DFT results

According to r2SCAN+rVV10, the reaction MoO2Cl2 → MoO2Cl* + Cl* on Mo(110), with half a layer of O in threefold hollows (2×1) (1.12 nm² cell) (remark: its electronic state is in doubt; other bonds change too) has an atoms-in-molecules (AIM) charge of the reacting Cl atom at the transition state of -0.59 e.

At the HSE06-D3(BJ)//r2SCAN+rVV10 level, the reaction Mo(CO)3(cht·H)* + H2 → MoH(CO)3* + cht·H2 on amorphous WO3 with 4.1 OH per nm² (a model of tungsten's native oxide), carrying the product of O-H* + Mo(cht)(CO)3 → O-Mo(CO)3(cht·H)* (supercell area of 1.46 nm²) (remark: not checked against measurements; one patch of a glass that a learned potential made; the precursor's own reaction is doubtful) shows an annealed-surface reaction energy, separated reactants to separated products of 0.17 eV.

At the transition-state theory on optB88-vdW//r2SCAN+rVV10 (no better than guessing on published processes) level, the initial uptake of tricarbonyl(trimethylenemethane)ruthenium with no inhibitor on W(110)-(2×1)-O (0.5 ML, threefold hollows) vs. amorphous SiO2 with 4.1 OH nm⁻² (at 10 Pa precursor) (remark: r2SCAN+rVV10 missed its lab check on sticking probabilities; first steps on ideal surfaces, not a film's selectivity; one patch of a glass that a learned potential made; the limits are for a further step that takes 1 s or no time; the reference surface relaxed to a lower form; the slab has a lower form; this approach missed its lab check on selectivity; uptake on O-covered W is rough) shows a lower limit of the decadic logarithm of the O-covered W/SiO2 uptake rate ratio at 150 °C of -1.8, a lower limit of the decadic logarithm of the O-covered W/SiO2 uptake rate ratio at 250 °C of -1.5, a lower limit of the decadic logarithm of the O-covered W/SiO2 uptake rate ratio at 350 °C of -1.1, an upper bound on log10[r(O/W)/r(SiO2)] at 150 °C of 4.2, an upper bound on log10[r(O/W)/r(SiO2)] at 250 °C of 5.4 and an upper bound on log10[r(O/W)/r(SiO2)] at 350 °C of 6.5.

At the optB88-vdW//r2SCAN+rVV10 level, an inhibitor layer of 3-hexyne (bound by hexyne + H* → C6H11*) on H/O/TiN(111) with a full O layer on the next-layer N sites and an H:O ratio of 1:3, H sitting on O (supercell area of 1.62 nm²) (remark: r2SCAN+rVV10 missed its lab check on layers' densities and losses) shows a reaction energy per additional molecule on increasing the coverage from 0 to 0.6 nm⁻² of -1.47 eV.

At the transition-state theory on rev-vdW-DF2//r2SCAN+rVV10 level, MoCl5 adsorbed on a full inhibitor layer of aniline (bound by aniline → aniline*; 0.9 per nm²) on F-terminated amorphous Al2O3 (7.2 F nm⁻²) (supercell area of 1.11 nm²) (remark: not checked against measurements; one patch of a glass that a learned potential made; the slab has a lower form; with estimated vibrations) shows a log10 of the rate coefficient for molecular desorption in s⁻¹ at 250 °C of 11.7.

At the optB88-vdW//r2SCAN+rVV10 level, the reaction [C4H9O3P]H* + HfCl4 → [C4H9O3P]HfCl3* + HCl at a full inhibitor layer of butylphosphonic acid (bound by BuPO3H2 → PC4H10O3* + ½ H2; 5.2 per nm²) on bare cubic TaN(100), distorted (1.54 nm² cell) (remark: not checked against measurements; a higher saddle may lie on the way; from a constrained structure, not a true saddle; the ideal slab's distortion is peculiar to this cell) shows a ΔETS (vs. separated reactants) of 1.97 eV and an Ea from the adsorbed state of 2.59 eV.

At the r2SCAN+rVV10 level, the reaction [C2H6N]* + Ru(EtCp)2 → EtCp* + [C2H6N]Ru(EtCp) (Ru(EtCp)2 = bis(ethylcyclopentadienyl)ruthenium) at a full inhibitor layer of (dimethylamino)trimethylsilane (bound by SiMe3(NMe2) → SiC3H9* + C2H6N*; 0.7 per nm²) on dried a-SiO2 substrate with strained Si exposed at the surface and free OH at 1.4 groups/nm² (supercell area of 1.45 nm²) (remark: not checked against measurements; one patch of a glass that a learned potential made; the slab has a lower form) shows an energy change of reaction from isolated reactants to adsorbed products of 2.12 eV and an E(separated products) − E(separated reactants) of 3.10 eV.

According to rev-vdW-DF2//r2SCAN+rVV10, the reaction Si3H8 → SiH2(SiH3)* + SiH3* on p(2×2) asymmetric-dimer structure of clean Si0.5Ge0.5(100) (supercell area of 1.22 nm²) (remark: r2SCAN+rVV10 missed its lab check on barriers; a higher saddle may lie on the way; a lower path may exist; an unconfirmed saddle; one random arrangement of the alloy) has an Ea from the adsorbed state of 0.34 eV and a ΔETS (vs. separated reactants) of -0.37 eV.

According to transition-state theory on rev-vdW-DF2//r2SCAN+rVV10, the reaction O-H* + Ru(EtCp)2 → O-Ru(EtCp)* + EtCpH (Ru(EtCp)2 = bis(ethylcyclopentadienyl)ruthenium) at a full inhibitor layer of aniline (bound by aniline + OH* → C6H6N* + H2O; 4.9 per nm²), less one molecule per cell, on ZnO(0001) (wurtzite, hydroxylated, bridging OH 5.6/nm²) (at a gas pressure of 10 Pa, in a 1.44 nm² simulation cell) (remark: not checked against measurements; from a constrained structure, not a true saddle; the polar slab has an unscreened field; with estimated vibrations) has an Arrhenius activation energy for reaction from the adsorbed state (250 °C) of 5.58 eV, a log10 of the first-order rate constant for reaction of the adsorbed species, in s⁻¹, at 250 °C of -40.8 and a log10 of the reactive sticking probability at 250 °C of -54.4.

According to ωB97M-V//r2SCAN+rVV10, bis(cyclopentadienyl)ruthenium adsorbed on (2×1)-reconstructed Si(100) with each dimer capped by one NH2 and one H (NH2 groups all on the same side of the row) (supercell area of 1.18 nm²) (remark: not checked against measurements) has an adsorption energy of the intact molecule, negative when bound of -0.75 eV.

According to r2SCAN+rVV10, the reaction MoCl5 → MoCl4* + Cl* at a full inhibitor layer of imidazole (bound by imidazole → C3H3N2* + ½ H2; 6.1 per nm²) on clean (110) facet of W (supercell area of 1.48 nm²) (remark: not checked against measurements; the adsorbed precursor is ionized, so this holds only at about one per cell; the inhibitors move aside, over an unknown barrier) has an Ea from the adsorbed state of 1.16 eV.

At the transition-state theory on optB88-vdW//r2SCAN+rVV10 level, the reaction Ru(C5H5)* + H2 → RuH* + CpH on amorphous TiO2 (4.1 OH/nm²) after O-H* + RuCp2 → O-Ru(C5H5)* + CpH (at a gas pressure of 10 Pa, in a 1.46 nm² simulation cell) (remark: not checked against measurements; a higher saddle may lie on the way; a structure isn't fully relaxed; includes a rearrangement of the surface; one patch of a glass that a learned potential made; the adsorbed and transition states count from slightly different forms of the surface; the reference surface relaxed to a lower form; with estimated vibrations) shows a common logarithm of the net per-site reaction rate in s⁻¹ at 150 °C, competition from other reactions ignored of -27.8, a common logarithm of the net per-site reaction rate in s⁻¹ at 250 °C, competition from other reactions ignored of -21.2, a common logarithm of the net per-site reaction rate in s⁻¹ at 350 °C, competition from other reactions ignored of -16.7 and a common logarithm of the net per-site reaction rate in s⁻¹ at 450 °C, competition from other reactions ignored of -13.5.